Computed values

According to HSE06 hybrid DFT, a free-standing 2D crystal of PtSe$_2$ (platinum diselenide) (uniaxially strained in-plane by -2.4%, normal to a shortest lattice vector) has an ionization energy of 5.97 eV.
At the vdW-DF2 level, MgCoO$_2$ (P3m1, trigonal) (remark: not the ground state; doubtful: it includes the strain energy of another functional's geometry) shows a formation energy of -1.99 eV/atom.
At the rev-vdW-DF2 level, ordered GeSe$_{0.5}$Te$_{0.5}$ (Pmn2$_1$, orthorhombic) (+2.25% [001]/[010] shear strain) (remark: doubtful: the gap is so narrow that the bands may be inverted) shows a hole mass (harmonic mean over directions) of 0.181 m_e.
At the CHGNet 0.3.0 (machine-learned potential) level, In$_3$Al$_2$N$_2$P$_3$ (R3m, rhombohedral) (pressure: 2.5 GPa) (remark: doubtful: it relaxed to a cell whose proportions differ from the given one's by over 8%) shows a volume of 18.5 Å³/atom.